Simulation summary

When nitrogen substituting for oxygen in amorphous indium zinc oxide with In:Zn = 1:1 (at an O site originally bonded to In at 2.08 Å, In at 2.12 Å, In at 2.15 Å) is calculated with DD-PBE0 (remark: a learned potential made the glass; not checked against measurements, and a related check on crystals missed; one site in one model; may include the glass's own relaxation; includes a lasting rearrangement of the glass), the (+/−) charge transition level below the CBM is 1.17 eV and the (+/−) charge transition level above the VBM is 1.44 eV. We ran transition-state theory on ωB97M-V//r2SCAN+rVV10 on the reaction O-H* + Ru(EtCp)2 → O-Ru(EtCp)* + EtCpH (Ru(EtCp)2 = bis(ethylcyclopentadienyl)ruthenium) at a full inhibitor layer of acetic acid (bound by AcOH + OH* → C2H3O2* + H2O; 5.4 per nm²), less one molecule per cell, on amorphous Al2O3 with 7.2 OH per nm² (1.11 nm² cell, gas at 10 Pa) (remark: not checked against measurements; from a constrained structure, not a true saddle; one patch of a glass that a learned potential made; the reference layer relaxed to a lower form; the slab has a lower form; with estimated vibrations) and found that its Arrhenius activation energy for reaction from the adsorbed state (250 °C) is 2.54 eV, its lg(k/s⁻¹) for the reaction starting from the adsorbed state, 250 °C is -12.6, its log10 of the back-reaction rate constant in s⁻¹ at 250 °C is 8.3 and its log10 of the reaction probability at 250 °C is -22.5.